Simulation summary

Li2ClBr (P-4m2) | BLYP+D3 | volume: 22 Å³/atom